Calculated properties

Task: estimate the GGA-PBEsol result for Mg1 Pd3 Sc2 [P4/mmm] (+2.4% uniaxial strain along [110]).
Answer: V/N 17.0 A^3/atom